Computed values

[r2SCAN] La3SrGe8 [P-4m2]: lanthanum 5d occupation number per atom = 2.1, occupied La 5d band centre relative to EF = -2.47 eV, lanthanum 4f occupation number per atom = 0.2, occupied La 4f band centre relative to EF = -1.49 eV, germanium 4s occupation number per atom = 1.4, occupied Ge 4s band centre relative to EF = -8.70 eV